DFT (r2SCAN) run on Ti-Cu-In compound TiCuIn [Cmcm], (0 0 1) face, TiCuIn-terminated, with TiCuIn beneath finished: E_surf = 1.43 J m-2
DFT (r2SCAN) run on Chevrel-phase BaMo₆S₈, (11-20) face, S-terminated, with MoS beneath finished: vacuum work function = 5.15 eV
hybrid DFT (HSE06) run on BaGe₇P₁₂ [R-3], (11-20) face, P-terminated, with P and BaGe beneath, from the bulk band edges finished: ionization potential = 5.15 eV
DFT (r2SCAN) run on wurtzite GaN, O_N-F_N complex finished: pair binding energy for F_N⁺² + O_N⁺¹ -> (F_N–O_N)⁺³ (positive means attraction) = -0.88 eV, pair binding energy for F_N⁰ + O_N⁺¹ -> (F_N–O_N)⁺¹ (positive means attraction) = 0.41 eV
DFT (r2SCAN) run on Mn₃O(PO₄)₃ [P2₁/m], (1 0 0) face, O-terminated, with MnO₂ beneath finished: average surface stress (fxx + fyy)/2 (positive in tension) = 0.8 N/m
r2SCAN+rVV10 run on CuIn₂AsTe₂ [I-4m2], (0 0 1) face, terminated by half a plane of Cu, with Te beneath finished: change in distance of the outermost Cu atoms from the slab midplane on relaxation = -1.32 angstrom
r2SCAN with HSE06 band edges run on ZnWO₄ (zinc tungsten oxide) [P2/c], Hᵢ, at the chemical potential limit most favorable to the defect (remark: further charges may be stable) finished: E_form at the VBM (q = +1) = -2.45 eV, E_form at the VBM (q = 0) = 1.47 eV, E_form at the VBM (q = -1) = 6.66 eV
DFT (r2SCAN) run on Mn₀.₅Zn₀.₅S [F-43m], configurationally random alloy finished: volume = 20.5 Å3/atom